ScMnRh2 (Fm-3m) / DFT (r2SCAN) / net magnetic moment μ 1.1 μ_B/atom
Pb4SnSeTe4(110) (No. 107), 12.7 Å slab / r²SCAN+SOC (remark: doubtful: it includes the strain energy of another functional's geometry) / E_surf 0.1 J/m2